## amorphous SiO2 with 4.1 OH per 100 Å² of surface, tricarbonyl(cycloheptatriene)molybdenum adsorbed on a full inhibitor layer of acetic acid (bound by AcOH + OH* → C2H3O2* + H2O; 3.4 per nm²), 1.45 nm² surface unit cell
transition-state theory on HSE06-D3(BJ)//r2SCAN+rVV10 results
remark: not checked against measurements; one patch of a glass that a learned potential made; the slab has a lower form; with estimated vibrations
k_B T² d ln k_des/dT for molecular desorption at 250 °C: 0.66 eV
150 °C rate constant for desorption as the intact molecule, as log10(k/s⁻¹): 10.0
250 °C rate constant for desorption as the intact molecule, as log10(k/s⁻¹): 11.5
350 °C rate constant for desorption as the intact molecule, as log10(k/s⁻¹): 12.6

## Cu2O(100) with 5.6 bridging OH per nm² (a model of copper's native oxide), (1-ethyl-1,4-cyclohexadiene)(ethylbenzene)ruthenium adsorbed, 1.43 nm² cell
transition-state theory on rev-vdW-DF2//r2SCAN+rVV10 results
remark: not checked against measurements; crowded by its periodic images
k_B T² d ln k_des/dT for molecular desorption at 250 °C: 0.81 eV
150 °C rate constant for desorption as the intact molecule, as log10(k/s⁻¹): 9.0
250 °C rate constant for desorption as the intact molecule, as log10(k/s⁻¹): 10.9
350 °C rate constant for desorption as the intact molecule, as log10(k/s⁻¹): 12.1
450 °C rate constant for desorption as the intact molecule, as log10(k/s⁻¹): 13.0

## β-Si3N4(0001) with surface group densities of 6.0 nm⁻² (OH) and 6.0 nm⁻² (NH), MoOF4 adsorbed, 1.50 nm² surface unit cell
transition-state theory on ωB97M-V//r2SCAN+rVV10 results
remark: not checked against measurements; includes a surface proton's move; the slab has a lower form
k_B T² d ln k_des/dT for molecular desorption at 250 °C: 1.07 eV
150 °C rate constant for desorption as the intact molecule, as log10(k/s⁻¹): 4.4
250 °C rate constant for desorption as the intact molecule, as log10(k/s⁻¹): 6.8
350 °C rate constant for desorption as the intact molecule, as log10(k/s⁻¹): 8.5
450 °C rate constant for desorption as the intact molecule, as log10(k/s⁻¹): 9.6

## bare W(110), MoO2Cl2 adsorbed on a full inhibitor layer of dichlorodimethylsilane (bound by SiMe2Cl2 → SiC2H6* + 2 Cl*; 2.0 per nm²), 1.48 nm² cell
transition-state theory on rev-vdW-DF2//r2SCAN+rVV10 results
remark: not checked against measurements; the inhibitors move aside, over an unknown barrier; with estimated vibrations
k_B T² d ln k_des/dT for molecular desorption at 400 °C: 2.55 eV
250 °C rate constant for desorption as the intact molecule, as log10(k/s⁻¹): -6.6
400 °C rate constant for desorption as the intact molecule, as log10(k/s⁻¹): -1.1
550 °C rate constant for desorption as the intact molecule, as log10(k/s⁻¹): 2.4

## Ru (0001), bare, MoCl5 adsorbed on a full inhibitor layer of pyridine (bound by pyridine → pyridine*; 2.5 per nm²), less one molecule per cell,, 1.57 nm² surface unit cell
transition-state theory on optB88-vdW//r2SCAN+rVV10 results
remark: not checked against measurements; with estimated vibrations
k_B T² d ln k_des/dT for molecular desorption at 400 °C: 5.11 eV
250 °C rate constant for desorption as the intact molecule, as log10(k/s⁻¹): -30.6
400 °C rate constant for desorption as the intact molecule, as log10(k/s⁻¹): -19.7
550 °C rate constant for desorption as the intact molecule, as log10(k/s⁻¹): -12.7

## amorphous Al2O3 with 7.2 OH per 100 Å² of surface, tricarbonyl(trimethylenemethane)ruthenium adsorbed on a full inhibitor layer of (dimethylamino)trimethylsilane (bound by SiMe3(NMe2) + H* → SiC3H9* + C2H7N; 2.7 per nm²), 1.11 nm² surface unit cell
transition-state theory on ωB97M-V//r2SCAN+rVV10 results
remark: not checked against measurements; one patch of a glass that a learned potential made; the slab has a lower form; with estimated vibrations
k_B T² d ln k_des/dT for molecular desorption at 250 °C: 0.60 eV
150 °C rate constant for desorption as the intact molecule, as log10(k/s⁻¹): 10.4
250 °C rate constant for desorption as the intact molecule, as log10(k/s⁻¹): 11.8
350 °C rate constant for desorption as the intact molecule, as log10(k/s⁻¹): 12.7

## bare TiN(100), MoOCl4 adsorbed on a full inhibitor layer of butanethiol (bound by BuSH → C4H9S* + ½ H2; 5.6 per nm²), 1.78 nm² cell
transition-state theory on rev-vdW-DF2//r2SCAN+rVV10 results
remark: not checked against measurements; its electronic state is in doubt; the adsorbed precursor is ionized, so this holds only at about one per cell; the reference layer relaxed to a lower form; with estimated vibrations
k_B T² d ln k_des/dT for molecular desorption at 400 °C: 0.83 eV
250 °C rate constant for desorption as the intact molecule, as log10(k/s⁻¹): 8.6
400 °C rate constant for desorption as the intact molecule, as log10(k/s⁻¹): 10.4
550 °C rate constant for desorption as the intact molecule, as log10(k/s⁻¹): 11.5

## Cu (111), bare, (cyclopentadienyl)tris(dimethylamido)hafnium adsorbed on a full inhibitor layer of trichloro(propyl)silane (bound by Si(nPr)Cl3 → SiC3H7Cl2* + Cl*; 2.0 per nm²), less one molecule per cell,, 1.48 nm² surface unit cell
transition-state theory on optB88-vdW//r2SCAN+rVV10 results
remark: not checked against measurements; the inhibitors move aside, over an unknown barrier; with estimated vibrations
k_B T² d ln k_des/dT for molecular desorption at 250 °C: 1.57 eV
150 °C rate constant for desorption as the intact molecule, as log10(k/s⁻¹): 0.4
250 °C rate constant for desorption as the intact molecule, as log10(k/s⁻¹): 4.0
350 °C rate constant for desorption as the intact molecule, as log10(k/s⁻¹): 6.4